Calculated properties

4H-CSi in P6_3mc, carbon vacancies, 4H structure, k site of the C sublattice, defect charge +2, 1e20 defects per cm³, phonon-carrier scattering excluded
functional: HSE06 (partly with r²SCAN force constants) + T-matrix and Boltzmann transport
remark: the same calculation in r2SCAN missed its lab check on dopants that give free carriers; the defect's scattering is probably a little low; from a small supercell, whose images affect the defect strongly; a lower structure may have been missed; this charge state may not be the stable one
lattice thermal conductivity perpendicular to the c axis at 300 K: 199 W m⁻¹ K⁻¹
lattice thermal conductivity along the c axis at 300 K: 176 W m⁻¹ K⁻¹